Calculated properties

[r²SCAN] GaAl4Sb5 (R3m): E_form = -0.26 eV/atom